Pt2GeSi (Pmc21), neutral Si-on-Pt antisite (next to 2 Ge, 4 Pt and 4 Si), 32-atom cell, from the pure elements / DFT-r2SCAN (remark: doubtful: it includes the strain energy of another functional's geometry) / energy of formation: 3.13 eV
V3Al (#223), neutral aluminum-site vacancy (v_Al), 32-atom cell, V-rich / optB86b-vdW (remark: doubtful: it includes the strain energy of another functional's geometry) / energy of formation: 3.23 eV